With PBEsol, we obtain for Sn on Si's site in NiSi2 (space group Fm-3m) (remark: not checked against measurements) a ΔEf at a hydrostatic volume change ΔV/V0 = -1.5% of 165 meV, a ΔEf at a hydrostatic volume change ΔV/V0 = +1.5% of -159 meV, a strain-induced change in formation energy, (001) biaxial strain of -2% of 140 meV, a strain-induced change in formation energy, (001) biaxial strain of +2% of -104 meV, a formation energy change ΔE_form (uniaxial stress ∥ [100], -1% strain) of 19 meV and a formation energy change ΔE_form (uniaxial stress ∥ [100], +1% strain) of -17 meV.

Calculations on sulfur on the oxygen site (SO) in bixbyite In2O3 (space group Ia-3) (in its lowest form at each charge) with HSE06 (remark: not checked against measurements) yield a change in defect formation energy at -1.5% volumetric strain under hydrostatic deformation, charge state +2, Fermi level at the VBM of 247 meV, a change in defect formation energy at +1.5% volumetric strain under hydrostatic deformation, charge state +2, Fermi level at the VBM of -244 meV, an E_f(ε) − E_f(0) for charge state q = +2 with EF at the VBM, biaxial strain ε = -2% in the (001) plane, most favorable orientation of 110 meV, an E_f(ε) − E_f(0) for charge state q = +2 with EF at the VBM, biaxial strain ε = +2% in the (001) plane, most favorable orientation of -442 meV, a change in defect formation energy at -1% strain under uniaxial stress along [110] for charge state +2, most favorable orientation, Fermi level at the VBM of -12 meV and a change in defect formation energy at +1% strain under uniaxial stress along [110] for charge state +2, most favorable orientation, Fermi level at the VBM of -105 meV.

With HSE06, we obtain for titanium on the silicon site (TiSi) in β-Si3N4 (in its lowest form at each charge) (remark: not checked against measurements) a change in defect formation energy at -1.5% volumetric strain under hydrostatic deformation, charge state 0 of 169 meV, a change in defect formation energy at +1.5% volumetric strain under hydrostatic deformation, charge state 0 of -166 meV, a change in defect formation energy at -2% biaxial strain in the (001) plane for charge state 0 of 249 meV, a change in defect formation energy at +2% biaxial strain in the (001) plane for charge state 0 of -297 meV, a strain-induced shift in formation energy for the lowest-energy defect orientation, uniaxial stress along [100], -1% strain, q = 0 of 18 meV and a strain-induced shift in formation energy for the lowest-energy defect orientation, uniaxial stress along [100], +1% strain, q = 0 of -71 meV.

Calculations on tungsten on the hafnium site (WHf) in monoclinic HfO2 (in its lowest form at each charge) with HSE06 (remark: not checked against measurements) yield a change in defect formation energy at -1.5% volumetric strain under hydrostatic deformation, charge state +2, Fermi level at the VBM of -109 meV, a change in defect formation energy at +1.5% volumetric strain under hydrostatic deformation, charge state +2, Fermi level at the VBM of 66 meV, a change in defect formation energy at -2% biaxial strain in the (001) plane for charge state +2, with the Fermi level at the VBM of -421 meV, a change in defect formation energy at +2% biaxial strain in the (001) plane for charge state +2, with the Fermi level at the VBM of 223 meV, a ΔE^f (q = +2, EF = Ev, σ ∥ [100], ε = -1%) of -104 meV and a ΔE^f (q = +2, EF = Ev, σ ∥ [100], ε = +1%) of 98 meV.

Calculations on zinc on a lattice site (ZnSi) in Si (in its lowest form at each charge) with HSE06 yield a change in defect formation energy at -1.5% volumetric strain under hydrostatic deformation, charge state -2, Fermi level at the VBM of 19 meV, a change in defect formation energy at +1.5% volumetric strain under hydrostatic deformation, charge state -2, Fermi level at the VBM of -23 meV, an E_f(ε) − E_f(0) for charge state q = -2 with EF at the VBM, biaxial strain ε = -2% in the (001) plane, most favorable orientation of -169 meV, an E_f(ε) − E_f(0) for charge state q = -2 with EF at the VBM, biaxial strain ε = +2% in the (001) plane, most favorable orientation of -384 meV, a change in defect formation energy at -1% strain under uniaxial stress along [110] for charge state -2, most favorable orientation, Fermi level at the VBM of -141 meV and a change in defect formation energy at +1% strain under uniaxial stress along [110] for charge state -2, most favorable orientation, Fermi level at the VBM of -89 meV.

Calculations on the vacancy-fluorine pair (VZr–FO) in ordered Hf0.5Zr0.5O2 (space group Pc) (an ordered alloy, in its lowest form at each charge) with HSE06 (remark: not checked against measurements) yield a change in defect formation energy at -1.5% volumetric strain under hydrostatic deformation, charge state -3, Fermi level at the VBM of 137 meV, a change in defect formation energy at +1.5% volumetric strain under hydrostatic deformation, charge state -3, Fermi level at the VBM of -145 meV, a change in defect formation energy at -2% biaxial strain in the (001) plane for charge state -3, with the Fermi level at the VBM of 13 meV, a change in defect formation energy at +2% biaxial strain in the (001) plane for charge state -3, with the Fermi level at the VBM of -174 meV, a ΔE^f (q = -3, EF = Ev, σ ∥ [100], ε = -1%) of -40 meV and a ΔE^f (q = -3, EF = Ev, σ ∥ [100], ε = +1%) of 27 meV.

With PBEsol, we obtain for iron on a lattice site (FeIr) in Ir (remark: this method missed its lab check) a ΔEf at a hydrostatic volume change ΔV/V0 = -1.5% of -96 meV, a ΔEf at a hydrostatic volume change ΔV/V0 = +1.5% of 83 meV, a strain-induced change in formation energy, (111) biaxial strain of +2% of 131 meV, a formation energy change ΔE_form (uniaxial stress ∥ [100], -1% strain) of -30 meV and a formation energy change ΔE_form (uniaxial stress ∥ [100], +1% strain) of 22 meV.

Calculations on the vacancy-aluminum pair (VZn–AlZn) in ZnO (in its lowest form at each charge) with HSE06 (remark: not checked against measurements) yield a change in defect formation energy at -1.5% volumetric strain under hydrostatic deformation, charge state -1, Fermi level at the VBM of -47 meV, a change in defect formation energy at +1.5% volumetric strain under hydrostatic deformation, charge state -1, Fermi level at the VBM of 30 meV, a change in defect formation energy at -2% biaxial strain in the (001) plane for charge state -1, with the Fermi level at the VBM of -61 meV, a change in defect formation energy at +2% biaxial strain in the (001) plane for charge state -1, with the Fermi level at the VBM of -24 meV, a change in defect formation energy at -1% strain under uniaxial stress along [100] for charge state -1, most favorable orientation, Fermi level at the VBM of -29 meV and a change in defect formation energy at +1% strain under uniaxial stress along [100] for charge state -1, most favorable orientation, Fermi level at the VBM of -27 meV.

With HSE06, we obtain for the hydrogen-carbon pair (H_i–C_B) in cubic BN (in its lowest form at each charge) (remark: not checked against measurements) a change in defect formation energy at -1.5% volumetric strain under hydrostatic deformation, charge state -2, Fermi level at the VBM of 406 meV, a change in defect formation energy at +1.5% volumetric strain under hydrostatic deformation, charge state -2, Fermi level at the VBM of -403 meV, an E_f(ε) − E_f(0) for charge state q = -2 with EF at the VBM, biaxial strain ε = -2% in the (001) plane, most favorable orientation of 146 meV, an E_f(ε) − E_f(0) for charge state q = -2 with EF at the VBM, biaxial strain ε = +2% in the (001) plane, most favorable orientation of -1446 meV, a change in defect formation energy at -1% strain under uniaxial stress along [110] for charge state -2, most favorable orientation, Fermi level at the VBM of -132 meV and a change in defect formation energy at +1% strain under uniaxial stress along [110] for charge state -2, most favorable orientation, Fermi level at the VBM of -431 meV.

Calculations on nitrogen on the carbon site (NC) in beta-SiC (in its lowest form at each charge) with HSE06 (remark: not checked against measurements) yield a change in defect formation energy at -1.5% volumetric strain under hydrostatic deformation, charge state +1, Fermi level at the VBM of -62 meV, a change in defect formation energy at +1.5% volumetric strain under hydrostatic deformation, charge state +1, Fermi level at the VBM of 60 meV, a change in defect formation energy at -2% biaxial strain in the (001) plane for charge state +1, with the Fermi level at the VBM of -28 meV, a change in defect formation energy at +2% biaxial strain in the (001) plane for charge state +1, with the Fermi level at the VBM of 253 meV, a ΔE^f (q = +1, EF = Ev, σ ∥ [110], ε = -1%) of 40 meV and a ΔE^f (q = +1, EF = Ev, σ ∥ [110], ε = +1%) of 68 meV.

With PBEsol, we obtain for Re on Ta's site in Ta (space group Im-3m) (remark: this method missed its lab check) a ΔEf at a hydrostatic volume change ΔV/V0 = -1.5% of -77 meV, a ΔEf at a hydrostatic volume change ΔV/V0 = +1.5% of 76 meV, a strain-induced change in formation energy, (110) biaxial strain of -2% of -96 meV, a strain-induced change in formation energy, (110) biaxial strain of +2% of 96 meV, a formation energy change ΔE_form (uniaxial stress ∥ [100], -1% strain) of -12 meV and a formation energy change ΔE_form (uniaxial stress ∥ [100], +1% strain) of 15 meV.

Calculations on the vacancy-phosphorus pair (VO–PSi) in alpha-quartz SiO2 (in its lowest form at each charge) with HSE06 (remark: not checked against measurements) yield a change in defect formation energy at -1.5% volumetric strain under hydrostatic deformation, charge state +1, Fermi level at the VBM of -85 meV, a change in defect formation energy at +1.5% volumetric strain under hydrostatic deformation, charge state +1, Fermi level at the VBM of 96 meV, a change in defect formation energy at -2% biaxial strain in the (001) plane for charge state +1, with the Fermi level at the VBM of -198 meV, a change in defect formation energy at +2% biaxial strain in the (001) plane for charge state +1, with the Fermi level at the VBM of 273 meV, a change in defect formation energy at -1% strain under uniaxial stress along [100] for charge state +1, most favorable orientation, Fermi level at the VBM of -90 meV and a change in defect formation energy at +1% strain under uniaxial stress along [100] for charge state +1, most favorable orientation, Fermi level at the VBM of 35 meV.